First-principles data

At the HISS level, the (110) surface of YPd2Sn (Fm-3m) (4.7 Å film) (remark: doubtful) shows a work function of 3.25 eV. At the GGA-PBEsol level, Re at the Co position in full-Heusler MnCo2Si (1 of 16 replaced) shows an energy of substitution of 0.95 eV. According to PBEsol+SOC, a (10-10)-cut slab of La6GaSn2 (with a thickness of about 7 Å, orientation given in the ordered crystal's own axes) has a density of states within about 0.2 eV of the Fermi energy of 1.382 states/eV per atom. According to HSE06, a neutral Se vacancy (site 1 of 4) in a sheet of Pt3Se4Te2 (27 atoms/cell) (remark: doubtful) has a calculated largest energy gap near the Fermi level of 0.306 eV and a calculated energy gap between occupied and unoccupied states of 0.306 eV. According to r2SCAN+rVV10, the (0001) surface of Ba3CrN3 (P63/m) (13.5 Å film) has a density of states within about 0.2 eV of the Fermi energy of 0.223 states/eV per atom. At the HSE12s level, the (010) surface plane of TiTaO4 (P2_1/c) (9.4 Å thick) shows a conduction band minimum below the vacuum level of 4.11 eV. At the rVV10 level, Pd substituting for Pt (next to 6 Te) in mitrofanovite Pt3Te4 (R-3m) (16.7% Pd) shows a density of states within about 0.4 eV of the Fermi energy of 0.402 states/eV per atom. According to LDA, the (100) surface plane of CaRh2GaGe (P4/nmm) (8.3 Å thick) has a work function of 4.23 eV. At the r²SCAN level, the (001) surface plane of RhPt3In (Cmcm) (5.9 Å thick) shows a ⟨dNN⟩ of 2.734 Å, a geometric slab thickness excluding atomic radii of 4.413 Å and a smallest interatomic separation of 2.705 Å. According to r2SCAN+rVV10, Se at the Si position (site 3 of 3) in moissanite-6H (SiC) (1 of 24 replaced) has an energy of substitution of 6.37 eV. According to r²SCAN, the (110) surface plane of IrNi3 (P4/mmm) (11.0 Å thick) has a density of states within about 0.2 eV of the Fermi energy of 1.295 states/eV per atom, a spin polarisation near the Fermi level of -47.51 % and a maximum atom-resolved spin moment of 1.010 Bohr magnetons. At the HSE06 level, In at the Sn position in YScPd4Sn2 (R-3m) (1 of 8 replaced) shows an energy of substitution of 0.20 eV. According to HSE06, H at the O position (site 1 of 2) in CdBi2PbO6 (R3) (1 of 24 replaced) has a net spin magnetisation per cell of 1 Bohr magnetons and a maximum atom-resolved spin moment of 0.206 Bohr magnetons. At the GGA-PBEsol level, Ga2AlNAs2 (Cm) shows a density of states within about 0.2 eV of the Fermi energy of 0.035 states/eV per atom, a Hill-averaged shear modulus GH of 50.62 GPa, an aggregate Young's modulus Y (VRH) of 128.0 GPa, a νH of 0.265, a vL (polycrystal) of 5.602 km/s and a polycrystalline transverse sound velocity of 3.170 km/s. According to MACE-MPA-0 (machine-learned potential), CoNiIn12 (I4/mmm) has an average volume per atom of 24.0 Å^3/atom. At the GGA-PBEsol level, Hf substituting for Ti in TiCoNiGa (F-43m) (1 in 8) shows a density of states within about 0.4 eV of the Fermi energy of 0.874 states/eV per atom, a spin polarisation near the Fermi level of -1.75 %, a net spin magnetisation per cell of 1.318 Bohr magnetons and a maximum atom-resolved spin moment of 0.181 Bohr magnetons. According to HSE06, Hf2Ta3V2C7 (R3m) has a density of states within about 0.4 eV of the Fermi energy of 0.256 states/eV per atom. At the r²SCAN level, a neutral Ti vacancy in Ba3Ti2SnO9 (P-3m1) (pure-element reservoirs, 30-atom supercell) shows an E_form of 15.59 eV. At the optB86b-vdW level, a neutral Mo vacancy in NbW3MoC5 (P3m1) (pure-element reservoirs, 40-atom supercell) (remark: doubtful: it includes the strain energy of another functional's geometry) shows an E_form of 6.15 eV. At the MACE-MPA-0 (machine-learned potential) level, the (010) surface plane of MgZn2Se2Te (Cm) (4.2 Å thick) shows a surface energy of 0.24 J/m^2. At the PBEsol+D3 level, the (11-20) surface plane of GaAlPAs (P3m1) (3.9 Å thick) shows a calculated bandgap energy of 1.96 eV. At the GGA-PBEsol level, Al2SbP (I-42d) shows an E_f of -0.20 eV per atom. According to r2SCAN+SOC, Hf4Zr4Mo3WIr4 (P-43m) has a density of states within about 0.4 eV of the Fermi energy of 0.747 states/eV per atom and a ΔH_mix relative to HfZrMoIr (F-43m) and HfZrWIr (F-43m) of 0.441 meV per atom. According to HSE06, the (100) surface of BaScAu (P4/nmm) (7.2 Å film) (remark: doubtful: it includes the strain energy of another functional's geometry) has a surface energy of 0.70 J/m^2. According to HISS, V2W (Fd-3m) has a density of states within about 0.4 eV of the Fermi energy of 0.380 states/eV per atom. At the PET-OMat-S+D3(BJ) (machine-learned potential) level, ZnAlSbTe (Cm) shows an average volume per atom of 28.7 Å^3/atom. According to GGA-PBEsol, Si at the Al position in La4AgZn2Al (R-3m) (1 of 4 replaced) has a density of states within about 0.4 eV of the Fermi energy of 0.931 states/eV per atom. According to HSE06, the (100) surface of Ga3Al2Sb5 (C2) (19.4 Å film) has a calculated lowest direct bandgap of 1.118 eV. Measurements on Al0.4Ga0.6Sb (alloy, F-43m) find a band gap of 1.16 eV (300 K, cast ingot, p-type 8.6e17 to 2.8e18 cm-3, optical). According to HSE03, Co substituting for Ni in ScRhNi4 (F-43m) (1 in 16) (remark: doubtful: the cells may be in different spin or electronic states, so their differences needn't come from the stated change) has a density of states within about 0.4 eV of the Fermi energy of 0.448 states/eV per atom, a spin polarisation near the Fermi level of -44.08 %, a net spin magnetisation per cell of 13.69 Bohr magnetons and a maximum atom-resolved spin moment of 2.239 Bohr magnetons. According to r2SCAN+D4+SOC, Cu at the Au position (site 1 of 3) in La2Au4Ga3Si (C222) (1 of 12 replaced) (remark: doubtful: it includes the strain energy of another functional's geometry) has an energy of substitution of 0.68 eV. At the HSE06 level, the (010) surface of Mg2GeO4 (Pbam) (18.0 Å film) shows a calculated lowest direct bandgap of 5.155 eV. In the lab, Mg2GeO4 (spinel, Fd-3m) shows an optical gap of 5.1 eV (film, spectroscopic ellipsometry). At the PBEsol+DMFT level, Rb2CoSe2 (Ibam) (remark: not the ground state) shows a largest long-lived d-shell local moment in the paramagnetic state of 2.856 Bohr magnetons and a largest equal-time local magnetic moment of any d shell of 2.887 Bohr magnetons.